First-principles data

| crystal | case | method | remark | E_seg vs. substitutional solute in bulk NiAl (E_seg < 0: segregation favored) [eV] |
|---|---|---|---|---|
| titanium substituting for aluminum at the Σ9 (221)[1-10] symmetric tilt grain boundary in CsCl-type NiAl | Al-site substitution at the site of greatest compression, GB area per solute 0.74 nm² | DFT-r2SCAN | not checked against measurements | -0.19 |